## Ni₂MnS₄ (Imma)
r2SCAN meta-GGA results
total magnetic moment per atom: 0.43 μB/atom

## Nb₄Ru₅Al (P4/mmm)
r2SCAN meta-GGA results
Fermi-level DOS projected onto Nb 4d orbitals (per eV per Nb atom): 0.88
Fermi-level DOS projected onto Ru 4d orbitals (per eV per Ru atom): 0.53
Fermi-level DOS projected onto Al 3p orbitals (per eV per Al atom): 0.13

## Sr3NiOs2O9 (P-3m1)
r²SCAN+U results
electron mass m* in the basal (ab) plane: 7.0 m0

## SrCa₇Mn₆Ti₂O₂₂ (P1)
r²SCAN+U results
E_f: -2.76 eV/atom

## Sr₂Pd₃AsP₂ (Immm)
r2SCAN meta-GGA results
calculated band gap: 0.00 eV

## BiCuO2 (P63/mmc)
r2SCAN meta-GGA results
m_e* (DOS): 0.42 m0
300 K effective density of conduction-band states N_C: 6.9e+18 cm^-3
energy distance from the lowest conduction band to the next: 0.73 eV
valence-band hole effective mass: 1.6 m0
m_dh*: 2.8 m0
effective density of states in the valence band at 300 K: 1.2e+20 cm^-3

## Heusler SmCu₂In
r2SCAN meta-GGA results
color coordinate L*: 77
a* value: -6
b* value: 6
colour coordinate C* (CIELAB): 9

## Sc₈O₂N (P3̄m1)
r2SCAN meta-GGA results
bulk modulus B_0: 78 GPa

## Mg₃Ir₂Ga (Fd3̄m)
r2SCAN meta-GGA results
dip position in the reflection spectrum: 500 nm
dip reflectance: 49 %

## C6H12CoN8O8 (P-1)
r²SCAN+rVV10 results
bulk-to-shear modulus ratio: 2.54
v_l: 4.20 km/s
speed of sound (transverse waves): 2.13 km/s
average speed of sound: 2.39 km/s
Debye characteristic temperature: 332 K
minimum lattice thermal conductivity: 1.0 W/mK

## Rb₂CaCeSe₄ (P2/m)
r²SCAN+rVV10 results
average partial charge on rubidium by Bader partitioning: 0.79 e
average partial charge on calcium by Bader partitioning: 1.50 e
average partial charge on cerium by Bader partitioning: 1.87 e
average partial charge on selenium by Bader partitioning: -1.24 e

## C₁₂H₁₂Br₂CdN₄O₆ (Fdd2)
r²SCAN+rVV10 results
electron effective mass along c: 7.4 m0
electron m* (∥ a): 26 m0

## Ca₂SiS₄ (P2₁)
r2SCAN meta-GGA results
E_above_hull: 39 meV atom⁻¹
cohesive energy (E_coh): 4.68 eV/atom
ρ: 2.50 g/cc

## Cu₂SnTe₄ (I4̄2m)
r²SCAN+rVV10 results
N(E_F): 0.55 per eV per atom

## MnIrSi (P6̄2m)
r2SCAN meta-GGA results
ρλ figure of merit along the worst transport axis: 39.4 ×10⁻¹⁶ Ω m²
transport spin polarization: -30 %

## Tl₃CaPu₂Te₆ (C2/m)
r²SCAN+rVV10 results
principal EFG component V_zz at the Ca site: 0.36 ×10²¹ V/m²
EFG asymmetry parameter η at the Ca site: 0.31
magnitude of the Ca quadrupole coupling constant: 0.352 MHz
Ca NQR frequency ν_NQR (highest line): 0.075 MHz